DFT results

Compound & Symmetry & Case & Method & Remark & Result \\
\hline
Ca-Au-Al compound CaAu$_2$Al & #62 & - & r²SCAN & - & Au quadrupolar coupling constant C$_Q$ (absolute value) 334 MHz; highest-frequency Au NQR line 185 MHz \\
HgCu$_2$SiTe$_2$S$_2$ & #5 & - & r2SCAN with spin–orbit coupling & The undoped crystal's own electrons and holes change the coefficient by 10 μV/K or more up to 10¹⁸ per cm³ at 600 K and up to 10¹⁹ at 900 K, and the second set's often at heavier doping and lower temperature too. Those values, of which some even have their sign reversed, hang on the gap, and on giving electrons and holes the same relaxation time. r2SCAN usually makes a gap too narrow. HSE06 gives these bands a gap of 0.96 eV & intrinsic S(300 K) along the σ$_{max}$ axis -56 μV/K \\
calcium copper oxide CaCu$_2$O$_3$ & #65 & - & r2SCAN shifted to the HSE06 gap & - & Abbe number V$_d$ 8.6 \\
K3AgGe4 & Pmmn & - & r2SCAN shifted to the HSE06 gap & - & direct contribution to the absorption coefficient at 589 nm 15 per μm \\
Y2MnC2 & Pnma & - & r2SCAN with spin–orbit coupling & - & orbital moment per Mn atom (M ∥ a) 0.007 Bohr magnetons \\
K3Sr2NpSe6 & C2/m & - & r2SCAN+rVV10 & - & theoretical VBM–CBM gap 0.76 eV \\
Sc3IrIn3Ge2 & P-62m & 193Ir Mössbauer spectrum & r²SCAN & - & quadrupole splitting ΔE$_Q$ of Ir 0.66 mm/s; V$_{zz}$(Ir) 4.30 ×10²¹ V/m²; (V$_{xx}$ − V$_{yy}$)/V$_{zz}$ at the Ir site 0.00 \\
Co-Zn compound CoZn$_3$ & #139 & - & r2SCAN with spin–orbit coupling & - & magnetocrystalline anisotropy coefficient -0.40 MJ/m³; magnetocrystalline energy -0.13 meV per magnetic atom \\
MgTe2O5 & Pbcn & electrons & r2SCAN with spin–orbit coupling & - & (S²σ/τ)_max at T = 900 K 26 ×10¹⁰ W/(m K² s) \\
RbVO$_5$P & #19 & calculated at 600 K & r2SCAN+U & - & phonon frequency below which 90% of the heat is carried for a grain size of 100 nm 435 1/cm \\
Mg3ZnTe4 & P-43m & Mg vacancy & HSE & further charges may be stable & E(2+/3+) - E$_{VBM}$ 0.03 eV \\
Pd-Cu-Sn compound Pd$_2$CuSn & #51 & - & r²SCAN & - & lowest plasmon energy 14.33 eV \\